| formula | space group | case | functional | remark | result |
|---|---|---|---|---|---|
| Ti<sub>3</sub>CN<sub>2</sub>(001) surface | I4/mmm | 6.4 Å thick film | r2SCAN+rVV10 | doubtful: it includes the strain energy of another functional's geometry | surface energy σ 1.6 J m⁻² |
| W3MoS8 | Pmm2 | neutral S vacancy (site 1 of 4), 24-atom cell, from the pure elements | PET-OMat-S (machine-learned potential) | doubtful: it includes the strain energy of another functional's geometry | E<sub>form</sub> 2.9 eV |
| YInN<sub>2</sub>(110) surface | P4/mmm | 4.8 Å thick film | DFT-PBEsol | - | mean distance to the closest neighbouring atom 2.267 Å; separation of the film's two opposite outermost atomic planes 2.444 Å; shortest interatomic distance 2.246 Å |
| MnFeCo<sub>2</sub>(010) surface | Immm | 4.1 Å thick film | DFT-PBE | - | degree of spin polarisation around E<sub>F</sub> -49.07 %; largest on-site spin moment 3.426 Bohr magnetons |